{"formula": "AgF8Li2Pt", "sg": "Cmmm", "xc": "r2SCAN shifted to the HSE06 gap", "direct-transition absorption onset at α = 1 × 10⁴ cm⁻¹ [eV]": 2.87, "calculated onset–gap separation (E_onset − E_gap) [eV]": 0.02, "direct-transition absorption onset at α = 10 × 10⁴ cm⁻¹ [eV]": 2.87, "α_dir(589 nm) [per μm]": 0.00, "ideal solar conversion efficiency of a 0.5 micron thick PV cell without phonon-assisted absorption [%]": 4.5}